Calculated properties

When Hf(Al) in corundum (alumina) is calculated with HSE (remark: further charges may be stable), the transition level above valence band (+1/0) is 6.80 eV, the transition level below conduction band (+1/0) is 1.29 eV, the transition level above valence band (0/-1) is 7.44 eV, the transition level below conduction band (0/-1) is 0.65 eV, the transition level above valence band (-1/-3) is 7.96 eV and the transition level below conduction band (-1/-3) is 0.14 eV.